crystal & space group & system & functional & MLFF-predicted migration energy E$_m$ of H_i along the easiest route [eV] \\
\hline
hexagonal GaYO$_3$ & P6$_3$cm & ion: H, by: interstitial, directions: 1 & a learned potential (on structures that it relaxed and DFT didn't) & 0.91 \\
CeMgV$_{2}$O$_{8}$ & #12 & ion: H, by: interstitial, directions: 1 & a learned potential (on structures that it relaxed and DFT didn't) & 0.22 \\